First-principles data

Task: estimate the r2SCAN result for the (111) surface of Sr3Nb2O7 (space group Cmcm).
Answer: surface energy 1.14 J/m²

Task: estimate the r2SCAN result for the (10-11) surface of Mg13In3 (space group P-6m2).
Answer: surface energy 0.65 J/m²

Task: estimate the r2SCAN result for the (0001) surface of Fe2Ir3 (space group R-3m).
Answer: surface energy 1.79 J/m²

Task: estimate the r²SCAN+rVV10 result for the (10-2) surface of InI2Br (space group P1).
Answer: surface energy 0.19 J/m²

Q: What does RPBE give for the (107) surface of CePt2In6Sn (space group I4/mmm)?
A: The surface energy is 0.66 J/m².

Q: What does r2SCAN give for the (010) surface of AgSbTe (space group Pnma)?
A: The surface energy is 0.32 J/m².

Q: What does r²SCAN+rVV10 give for the (21-30) surface of wurtzite gallium arsenide (space group P63mc)?
A: The surface energy is 0.77 J/m².
In the lab, GaAs (zinc-blende, F-43m) shows a surface energy of 0.86 J/m² ((110) face).

Task: estimate the r²SCAN+U result for the (311) surface of MgMo2O4 (space group Fd-3m) (remark: may be polar).
Answer: surface energy 1.79 J/m²

Task: estimate the r2SCAN result for the (013) surface of ZrMnFe (space group Amm2).
Answer: surface energy 2.21 J/m²

Task: estimate the r2SCAN result for the (011) surface of Hf2ZrAs (space group Cmcm).
Answer: surface energy 2.02 J/m²

Task: estimate the r2SCAN result for the (112) surface of Zr6Mn7 (space group C2/m).
Answer: surface energy 1.88 J/m²

Q: What does r2SCAN give for the (010) surface of CuCdGaS3 (space group Cm)?
A: The surface energy is 0.44 J/m².